First-principles data

Li4Bi2Te [No. 139] | optB86b-vdW | net magnetic moment μ: 0.00 μB per atom
K3BAs2 [No. 15] | r²SCAN+rVV10 | net magnetic moment μ: 0.00 μB per atom
Y2TlC [P63/mmc] | DFT-r2SCAN | net magnetic moment μ: 0.00 μB per atom
YSbTe [No. 129] | r²SCAN+rVV10 | net magnetic moment μ: 0.00 μB per atom
Mg3Rh2B10 [Cmmm] | DFT-r2SCAN | net magnetic moment μ: 0.00 μB per atom
ZnGeTe5 [I-4] | r²SCAN+rVV10 | net magnetic moment μ: 0.00 μB per atom
SrPb2Sn [P4/mmm] | DFT-r2SCAN | net magnetic moment μ: 0.00 μB per atom
rubidium hexafluoroplumbate [No. 186] | DFT-r2SCAN | net magnetic moment μ: 0.00 μB per atom